First-principles data

With r2SCAN+rVV10, we obtain for the reaction NiCp2 → C10H9Ni* + H* (by C-H scission; NiCp2 = bis(cyclopentadienyl)nickel) at a full inhibitor layer of (dimethylamino)trimethylsilane (bound by SiMe3(NMe2) → SiC5H14N* + ½ H2; 1.9 per nm²), less one molecule per cell, on clean (0001) facet of Ru (supercell area of 1.57 nm²) a r‡(C–H) for the reacting atoms of 1.57 angstrom, a r‡(H–Ru) for the reacting atoms of 1.65 angstrom and a r‡(C–Ru) for the reacting atoms of 2.09 angstrom.
With r2SCAN+rVV10, we obtain for the reaction Hf(NMe2)4 → C8H23HfN4* + H* (by C-H scission; Hf(NMe2)4 = tetrakis(dimethylamido)hafnium) at a full inhibitor layer of (dimethylamino)dimethyl(3,3,3-trifluoropropyl)silane (bound by SiMe2(C2H4CF3)(NMe2) → SiC6H13NF3* + CH3*; 1.3 per nm²), less one molecule per cell, on bare W(110) (1.48 nm² cell) a r‡(C–H) for the reacting atoms of 1.48 angstrom, a r‡(H–W) for the reacting atoms of 1.80 angstrom and a r‡(C–W) for the reacting atoms of 2.40 angstrom.
Calculations on the reaction HfCp(NMe2)3 → C11H22HfN3* + H* (by C-H scission; HfCp(NMe2)3 = (cyclopentadienyl)tris(dimethylamido)hafnium) at a full inhibitor layer of butanoic acid (bound by nPrCOOH → C4H7O2* + ½ H2; 6.1 per nm²), less one molecule per cell, on clean (111) facet of Cu (supercell area of 1.48 nm²) with r2SCAN+rVV10 (remark: an unconfirmed saddle; the inhibitors move aside, over an unknown barrier) yield a r‡(C–H) for the reacting atoms of 1.88 angstrom, a r‡(H–Cu) for the reacting atoms of 2.02 angstrom and a r‡(C–Cu) for the reacting atoms of 3.64 angstrom.